Calculated properties

reaction H2* → 2 H* on Si-terminated IrSi(011) (axes b < a < c) precovered with 8.9 Cl per nm², slab area 1.57 × 10⁻¹⁴ cm² per cell by optB88-vdW//rev-vdW-DF2 (remark: the same calculation in rev-vdW-DF2 missed its lab check on clean surfaces' barriers) → transition-state energy relative to the adsorbed reactant 0.14 eV, activation energy of the reverse reaction from the separately adsorbed products 1.00 eV, saddle-point energy with respect to the gaseous reactant 0.14 eV
(0001) face of beta-Si3N4 bearing 6.0 OH and 6.0 NH species per square nanometre, Zr atom (in C8H25N4Zr; bonded to 4 N, and to O of the surface) of reacted Zr(NMe2)4 (turned into C8H25N4Zr (with H from the slab, on O)), 0.67 nm⁻² coverage by r2SCAN on r2SCAN+rVV10 geometries (remark: the surface is metastable, as it has a lower form; other products may be lower) → Bader charge on Zr in the ground state 2.41 e, q_Bader(Zr) with the core hole (hole charge included) 2.32 e, screening electrons gained by the adsorbate with the core hole (Bader count, which overstates charge transfer) 0.16